Calculations on MnScTaO5 (Cmc21) with PBE yield a formation energy of -2.7 eV per atom.

With rev-vdW-DF2, we obtain for Lu4O4TeSe (Cmmm) a formation energy of -3.0 eV per atom.

Calculations on CaCu2F9 (P321) with r²SCAN yield a formation energy of -2.1 eV per atom.

With PBE, we obtain for Ba2Mn3O8 (C2/m) a formation energy of -2.1 eV per atom.

Calculations on Na2MnFeO4 (P2/m) with r²SCAN+U yield a formation energy of -1.9 eV per atom.

Calculations on PbOs2O6 (R-3m) with r²SCAN yield a formation energy of -1.2 eV per atom.

Calculations on ZrTeCl2 (Pnma) with r²SCAN yield a formation energy of -1.7 eV per atom.

With r²SCAN, we obtain for Li6Mg2Mn3O8 (C2) a formation energy of -2.1 eV per atom.